First-principles data

When MgNiIr$_5$CdB$_2$ (space group P4$_2$/mnm) is calculated with DFT-r2SCAN, the formation energy is -0.26 eV atom⁻¹.

When FeCo$_4$Al$_3$ (space group Im$\bar{3}$m) (double counting: fixed, kelvin: 600) is calculated with r2SCAN+DMFT at 600 K with a fixed double counting, paramagnetic, the gap in the paramagnetic DMFT spectral function is 0.0 eV, the maximum persistent local magnetic moment along one axis in the paramagnetic state (DMFT) is 2.40 μ_B and the largest DMFT instantaneous on-site magnetic moment (z component) is 2.65 μ_B.